Simulation summary

Within HSE06 with spin–orbit coupling, free carriers (electrons) in KAlP4O12 (space group C2/m, No. 12) is found to have a Seebeck coefficient at 300 K (doping 1e+18 per cm³) of -416 μV/K, a Seebeck coefficient at 300 K (doping 1e+19 per cm³) of -224 μV/K and a Seebeck coefficient at 300 K (doping 1e+20 per cm³) of -75 μV/K.